Calculated properties

We ran DFT (r2SCAN) on Pd substituting for V in scheelite-type ScVO4 in I41/a (1 in 4) and found that its substitution energy is 9.80 eV.
When substitutional Mn on the Ti site (Mn_Ti) (site 1 of 3) in orthorhombic Ti₅Si in #65 (site fraction 1/30) is calculated with DFT (r2SCAN), the substitution energy is 0.97 eV.
We ran MACE-MPA-0 (machine-learned potential) on substitutional Ge on the Ag site (Ge_Ag) (site 2 of 2) in orthorhombic Ag₃PSe₄ in #31 (site fraction 1/12) and found that its substitution energy is 0.42 eV.
We ran DFT (r2SCAN) on substitutional O on the N site (O_N) in rhombohedral ZrScN₂ in #166 (site fraction 1/14) and found that its substitution energy is -1.85 eV.
When Sn substituting for Ir in FeIr3 in Pm-3m (1 in 24) is calculated with DFT (PBEsol) (remark: doubtful), the substitution energy is -0.47 eV.
We ran DFT (LDA) on substitutional Mn on the Bi site (Mn_Bi) in monoclinic Bi₂Sb₂SeTe₅ in #12 (site fraction 1/6) (remark: doubtful: it includes the strain energy of another functional's geometry) and found that its substitution energy is 0.76 eV.
When substitutional Ga on the Al site (Ga_Al) (next to 11 Mo and 1 Nb) in orthorhombic Al₄Mo₁₁Nb in #38 (site fraction 1/8) is calculated with DFT (r2SCAN), the substitution energy is 0.23 eV.
We ran DFT (r2SCAN) on Sn substituting for In in InGa5BAs7 in R3m (1 in 4) (remark: doubtful: it includes the strain energy of another functional's geometry) and found that its substitution energy is 0.82 eV.
When substitutional Se on the S site (Se_S) in monoclinic LiSbS in #11 (site fraction 1/8) is calculated with MACE-MPA-0 (machine-learned potential), the substitution energy is 0.26 eV.
We ran PET-OMat-S (machine-learned potential) on substitutional Cd on the vanadium site (Cd_V) in orthorhombic MoNbV₂S₈ in #44 (site fraction 1/4) (remark: doubtful: it includes the strain energy of another functional's geometry) and found that its substitution energy is 3.98 eV.
We ran hybrid DFT (HSE06) on substitutional S on the N site (S_N) in trigonal Ti₃CAsN in #164 (site fraction 1/8) (remark: doubtful: it includes the strain energy of another functional's geometry) and found that its substitution energy is 2.21 eV.
When substitutional In on the Sn site (In_Sn) (site 1 of 2) in tetragonal Sn₆Rh₄La in #121 (site fraction 1/18) is calculated with rev-vdW-DF2 (remark: doubtful: it includes the strain energy of another functional's geometry), the substitution energy is -0.43 eV.